Simulation summary

Q: What does r²SCAN-D4/SMD//B3LYP-D4 give for the aqueous cleavage of the Si-O bond of SiH(SiH3)2-OH (a cluster model of silicon) by OH⁻ (3 further explicit waters, etchant at 1 mol/L, associative path) (remark: this method missed its lab check; the change with temperature is unreliable)?
A: The log10 k (Eyring, per bond, k in s⁻¹, 80 °C, 1 M etchant) is 4.8.

Task: estimate the harmonic transition-state theory on RPBE//rev-vdW-DF2 result for the reaction Ir(EtCp)(chd)* → Ir(chd)* + (EtCp)* on Ir(211) precovered with 7.7 O per nm² (1.82 nm² cell, chd: 1,3-cyclohexadiene) (remark: the barrier may be too high, as the path starts above the reactants' lowest state; may be too fast, as any rise to the separated fragments isn't counted).
Answer: log10 of the reactive sticking coefficient at 300 °C, neglecting site blocking by the layer -29.0

Task: estimate the HSE06//r²SCAN+rVV10 result for H-passivated Ge(110) (one H per top Ge atom) in which 4.4 H/nm² have been swapped for Cl (1.36 nm² cell) (remark: r2SCAN+rVV10 missed its lab check on level shifts).
Answer: energy of the highest occupied electronic state in the slab's upper half, with the vacuum level at zero -5.78 eV and lowest empty level of the top half of the slab, measured from vacuum -4.33 eV

Task: estimate the r²SCAN ΔSCF on HSE06 geometries result for a Ga atom (bonded to 3 N at 1.89 to 1.91 Å and 1 Cl at 2.40 Å; bonded to the added Cl; 1.2 Å into the GaN from the interface at the Ga face (0001) of GaN) at a Ga dangling bond (backed by three N) with added Cl (charge +2; at the interface at the Ga face (0001) of GaN) in a stack of Al2SiO5 on GaN(0001) (remark: atoms' shifts narrowly missed their lab check; one small model of the interface; includes a wider rearrangement of the stack; atoms move off their sites).
Answer: Ga 2p core-level shift relative to the mean binding energy inside defect-free GaN 1.26 eV

Q: What does HSE06 give for interstitial O near the interface of amorphous SiO2 on amorphous InGaZnO4 (model 2) (4.0 Å into the amorphous InGaZnO4 from interface 2, bonded to 2 In + 1 Zn at charge +2, bonded to 2 In + 1 Zn at charge -2) (remark: one site in one model; the defect moves or rebonds away from this site; this method missed its lab check; includes rebonding)?
A: The vertical transition level relative to the a-InGaZnO₄ valence band maximum, q = +1 → 0 is 2.90 eV, the reorganization energy in the final charge state, q = +1 → 0 is 1.71 eV and the mass-weighted structural difference between the equilibrium geometries in charge states +1 and 0 is 7.0 amu^½ Å.

Q: What does transition-state theory on ωB97M-V//r²SCAN+rVV10 give for the ligand transfer F* + Hhfac → hfac* + HF, which hands hfac to the added Zn atom (originally bonded to 5 F) on ZnF₂(110) carrying one additional ZnF₂ formula unit (1.65 nm² cell) (remark: r2SCAN+rVV10 missed its lab check on barriers)?
A: The log10 of the unimolecular rate constant in s⁻¹ at 150 °C, adsorbed state to transition state is 5.5, the log10 of the unimolecular rate constant in s⁻¹ at 250 °C, adsorbed state to transition state is 6.9 and the log10 of the unimolecular rate constant in s⁻¹ at 350 °C, adsorbed state to transition state is 7.8.

Q: What does LC-ωPBE-D3(BJ)/SMD//B3LYP-D4 give for the cleavage of the Si–Si bond in the Si cluster model SiH₂(SiH₃)-SiH₃ by aqueous F⁻ (4 further explicit waters, etchant at 1 mol/L, associative path) (remark: this method missed its lab check)?
A: The Gibbs free energy of the product complex relative to the separated reactants at 25 °C is -14.6 kJ/mol.

Q: What does HSE06-D3(BJ)//r²SCAN+rVV10 give for a neutral C atom on Sb's site in clean AlSb (110) facet (1.61 nm² cell) (remark: r2SCAN+rVV10 missed its lab check; its electronic state is in doubt)?
A: The ΔE_seg from layer 6 to the surface layer, negative when the atom prefers the surface layer is -0.19 eV, the segregation energy, 6th atomic layer → 2nd atomic layer (negative = favourable) is -0.44 eV, the segregation energy, 6th atomic layer → 3rd atomic layer (negative = favourable) is 0.03 eV and the fourth-layer segregation energy, referenced to the sixth layer, negative if favourable is -0.08 eV.

Q: What does rev-vdW-DF2 give for the band of the antisymmetric Hf-O stretch of OH bonded to Hf (mixed with the motion of the slab's own bonds; one mode per cell) at the reacting site before the step O-H* + O-Hf(OH)3* → (O)2Hf(OH)2* + H2O (earlier: HfCl4 binds at O-H and loses Cl as HCl, then H2O replaces the grafted group's Cl with OH, releasing HCl (three times)) on amorphous SiO₂ surface with 4.1 OH groups per nm² (1.5 nm² cell) (remark: one small patch, and a learned potential made the glass)?
A: The avg. bond length (stretching bonds) is 1.937 Å.

Task: estimate the LAK on r²SCAN geometries result for a Zn atom (bonded to 4 O at 1.96 to 2.07 Å) (the lower in coupling of 2 such) in amorphous In-Ga-Zn-O (In:Ga:Zn = 1:3:6) (defect-free, quenched sample 8) (remark: such values missed their lab check; a learned potential made the glass).
Answer: nuclear quadrupole coupling constant C_Q of ⁶⁷Zn -15.4 MHz

Task: estimate the r2SCAN result for a vacancy of O next to a vacancy of Sc in cubic Sc2O3 (Ia-3) (charge -3, on the Sc site with 6 O at 2.12 Å, atom: O with 3 Sc at 1.97 to 2.08 Å, 2.4 Å from the defect) (remark: the vacancy's electrons may be shared out unevenly).
Answer: ground-state Bader charge of O -1.32 e and change in O Bader charge relative to the perfect crystal 0.06 e

Task: estimate the r²SCAN+rVV10 result for the band of the Si-B stretch of BH3 bonded to Si (one mode per cell) at the reacting site after the step B2H6(g) → BH3* + BH3(g) (at two neighbouring top atoms (bare Si and bare Si)) on otherwise H-terminated Si(111) (1.2 nm² cell) (remark: the product may have lower forms).
Answer: avg. bond length (stretching bonds) 2.027 Å and interatomic force constant along the bond axis, from the Cartesian Hessian 6.5 eV/Å²

Q: What does r2SCAN give for a complex of Hf on the Al site and a H interstitial (Hf_Al–Hᵢ) in alpha-Al₂O₃ (net spin 0 μB at charge 0 and 1 μB at charge -1) (remark: from an extrapolated curve; such barriers missed their lab check, and real ones can be far lower)?
A: The non-radiative electron-capture barrier by Marcus theory, starting from charge state 0 is 0.13 eV.

Task: estimate the rev-vdW-DF2 result for NH₃ on Mo(110) with 6.2 preadsorbed I atoms per nm² (1.12 nm² cell) (remark: this method missed its lab check on clean surfaces).
Answer: adsorbate binding energy (negative = attractive) -0.88 eV and weakening of adsorption relative to the clean surface (positive if weaker) 0.23 eV

Q: What does r2SCAN give for Cr migration by the vacancy mechanism in RuSi (Pm-3m) (on Ru's site, paired with a vacancy of Ru)?
A: The QTAIM (Bader) net atomic charge of Cr at the saddle point is 0.32 e, the Cr magnetic moment at the saddle point is 0 Bohr magnetons, the transition-state relaxation volume is -0.2 Å3, the minimum Cr-Si distance at the transition state is 2.42 Å and the minimum Cr-Ru distance at the transition state is 2.90 Å.

Q: What does HSE06 on r²SCAN geometries give for BAs (F-43m) with Ge on 3.12% of the As sites (1.1×10²¹ cm⁻³) (periodic array of neutral dopants, at the undoped r2SCAN lattice, no spin-orbit coupling) (remark: this method missed its lab check)?
A: The calculated band-gap change ΔEg for jellium hole doping of the pure host to the same carrier concentration is -0.014 eV, the optical effective mass of the undoped host with the same number of holes in a jellium background is 0.350 m_e and the unscreened plasmon energy of the undoped host at matched hole density in a homogeneous neutralizing background is 2.12 eV.

Task: estimate the binary-encounter-Bethe (BEB) theory on Hartree-Fock orbitals with an ωB97M-V threshold result for gaseous SnEt (name: ethyltin) (remark: this method missed its lab check).
Answer: peak electron-impact TICS 10.8 Å²

Task: estimate the RPBE result for Co_Al at the Al-terminated θ-CuAl₂(001)/O-terminated α-quartz SiO₂(0001) coincidence interface (one solute atom per 1.08 nm², matched at 3:5 surface cells, rotated by 15°, SiO2 strained by 3.5% and -0.4%) (remark: the same calculation in r2SCAN missed its lab check; an idealized interface, with no sites tried inside the SiO2; the partner has distorted; the fracture surfaces are metastable; may depend strongly on the coverage; the conductor would break within itself first; the bare oxygen-rich face may have a lower form).
Answer: free-surface minus interface segregation energy per solute atom (Rice-Wang, negative = embrittling), with the solute on the CuAl₂ fracture surface 0.81 eV

Task: estimate the PBEsol on HSE06 geometries result for a complex of W on the Hf site and a H interstitial (W_Hf–Hᵢ) in HfZrO₄ (Pc) (polar orthorhombic phase, Hf and Zr in alternate (001) planes, charge 0, spin 1/2, about C1 symmetry, nucleus: O with 1 W at 2.12 Å, 2 Zr at 2.16 to 2.30 Å and 1 Hf at 2.26 Å, 2.12 Å from the atom with the most spin).
Answer: isotropic ¹⁷O hyperfine constant A_iso 2.03 MHz, ¹⁷O dipolar hyperfine coupling T (A∥ = a_iso + 2T) -4.14 MHz and spin density integrated over the atom's Voronoi cell 0.039 electrons

Q: What does ωB97M-V/C-PCM//B3LYP-D4 give for F⁻-mediated splitting of Ge(OGeH₃)₂(OH)-OGeH₃ (GeO₂ model cluster) at its Ge–O bond under aqueous conditions (3 further explicit waters, etchant at 1 mol/L, associative path) (remark: this method missed its lab check; in ωB97M-V/SMD it lies below a neighboring minimum, so is no barrier from that side)?
A: The ΔG(separated reactants → Ge-O cleavage TS3) at 25 °C is 53.8 kJ/mol.

Task: estimate the r2SCAN result for interphase-boundary diffusion of Y along coincidence-matched Rh(111)/O-terminated α-quartz SiO₂(0001) (matched at 13:4 surface cells, rotated by 13.9°, SiO2 strained by -1.5% and -1.5%) (remark: this method missed its lab check; an idealized interface; metastable, as the host can rebuild around the defect; the defect probably lies lower away from the interface).
Answer: Em(Y_i) along [-101], interstitial or interstitialcy 3.50 eV and Em(Y_i) along [1-21], interstitial or interstitialcy 3.50 eV

Q: What does r²SCAN+rVV10 with HSE06 band edges give for Pd on the Al site (PdAl) in Al₄Sb₃As (P-43m) (an ordered alloy)?
A: The max. stable charge state q is 1 e.

Q: What does r²SCAN-D4//ωB97X-D3(BJ) give for electron-attachment-induced CO loss from gas-phase Cr(CO)₄(OH₂) giving Cr(CO)₃(OH₂)⁻ (remark: not checked against measurements; the double hybrid and the other functionals disagree; a ground state's spin is unsure)?
A: The thermochemical onset at 0 K is 0.74 eV.

Task: estimate the r²SCAN+rVV10 result for a C atom (in C6H16HfN2; bonded to 3 H and C; one of 2 alike) of the adsorbed product of the step O-H* + O-Hf(NEtMe)3* → (O)2Hf(NEtMe)2* + HNEtMe (earlier: Hf(NEtMe)4 binds at O-H and loses NEtMe as HNEtMe) on amorphous HfO₂ with a surface OH density of 6.7 nm⁻² (coverage 0.84 per nm²) (remark: one small patch, and a learned potential made the glass; the product may have lower forms).
Answer: carbon–hydrogen bond length 1.09 Å, d_C-C 1.53 Å and Δz above the uppermost heavy atom of the adsorbate-free surface 3.4 Å

Task: estimate the HISS result for a near-interface Ga dangling bond backed by three N, SiO₂ on the polar faces of Al₀.₂₅Ga₀.₇₅N (0.6 Å into the Al0.25Ga0.75N from interface 1, the metal face, (0001), of Al0.25Ga0.75N against SiO2, total charge 0, reaction: among the atoms of Ga• + H2O, a step that breaks Ga-O and O-H and forms Al-O, Ga-H, Ga-O and Ga-O) (remark: one path at one site in one model; an end point may not be fully relaxed; may include a change elsewhere in the stack; the end is hardly a minimum; the products have a lower arrangement; not checked against measurements).
Answer: final-state energy on the reaction path, measured from the unreacted neutral dangling bond and isolated H₂O 0.41 eV

Q: What does rev-vdW-DF2 give for Ta(CH₃)₃Cl₂* dissociation to Ta(CH₃)₃Cl* + Cl* on the (10-12) face of Si-terminated TaSi₂ carrying 3.9 N(CH₃)₂ per nm² (1.53 nm² cell)?
A: The transition-state Ta–Cl bond length for the bond being broken is 3.38 Å, the ν_imag of the transition state (magnitude, slab frozen) is 44 cm^-1, the net Bader charge of the adsorbate at the transition state is -0.53 e and the ΔE_ZPE‡ for the forward reaction is -0.05 eV.

Q: What does rev-vdW-DF2 give for In on Se's site in free-standing monolayer 1T-PtSe2 (remark: depends on the cell's size; a lower bound, as the guest's own compounds aren't counted; not checked against measurements)?
A: The formation enthalpy of the neutral defect in the Pt-rich limit, with the In chemical potential set by solid In is 1.13 eV and the formation enthalpy of the neutral defect in the Se-rich limit, with the In chemical potential set by solid In is 1.57 eV.

Q: What does HSE06 on r²SCAN+rVV10 geometries give for monoclinic P21/c Hf₀.₅Zr₀.₅O₂ with 6.25% cation-site Er doping and 1.56% of O sites vacant for charge compensation (clamped to the polar phase's (001) plane at -2% biaxial strain, in its own lowest orientation, one quasi-random Hf15Zr15Er2O63 cell) (remark: not checked against measurements)?
A: The relative energy (polar Pca2_1 film = 0) is -38.0 meV per formula unit.

Q: What does r2SCAN give for a Zn atom (bonded to 3 O; to 4 O without the defect; 2.50 Å from the defect) at interstitial H (charge -1; as a hydroxyl; nearest metals Zn at 2.2 Å, Zn at 2.3 Å, Zn at 2.3 Å, Zn at 2.4 Å and Zn at 2.5 Å) in amorphous gallium zinc oxide with an atomic Ga:Zn ratio of 1:5 (remark: not checked against measurements; a learned potential made the glass; it may ionize in a larger cell; metals trap two of the electrons, and in HSE06 such forms are almost never as stable as charge +1; without the cell's charged background, about 0.2 eV higher per unit of positive charge; with the core hole its sign may differ)?
A: The Zn 1s XPS binding energy shift (initial-state approximation) referenced to the mean of all Zn sites in the defect-free film is 0.11 eV and the initial-state Zn 1s core-level binding energy shift relative to the same atom in the defect-free structure is -0.09 eV.

Q: What does r²SCAN + harmonic transition-state theory give for Bᵢ diffusion in Hf (P6₃/mmc) (in the slowest direction, along [001]) (remark: this method missed its lab check on diffusivities)?
A: The log10 of the diffusion coefficient in m²/s at 100 °C is -35.4, the log10 of the diffusion coefficient in m²/s at 400 °C is -22.2, the log10 of the diffusion coefficient in m²/s at 800 °C is -16.1, the diffusion Ea (local Arrhenius slope, 400 °C) is 2.20 eV and the log10 D0 (D0 in m²/s, T = 400 °C) is -5.7.

Task: estimate the RPBE ΔSCF on r²SCAN+rVV10 geometries result for a surface Al atom (bonded to 8 Al, and to Co of the adsorbate; 0.2 Å above the adsorbate-free surface's top heavy atom; one of 2 alike) beside the adsorbed product of the step CCTBA → CO* + C11H10Co2O5* (CCTBA dissociates at its Co-C bond) on adsorbate-free Al(111) (coverage 0.91 per nm²) (remark: its lab check passed, but had no case like this; the product may have lower forms).
Answer: Al 2p3/2 BE (vs. EF, one-point calibration to experiment) 72.86 eV and Al 2p3/2 BE shift from the substrate signal 0.21 eV

Q: What does r²SCAN+rVV10//rev-vdW-DF2 give for the reaction HI* → H* + I* on Ni-terminated δ-Ni2Si(100) (axes b < a < c) precovered with 6.7 I per nm² (1.05 nm² cell) (remark: not checked against measurements)?
A: The reaction energy for separately adsorbed reactants and products is -1.02 eV.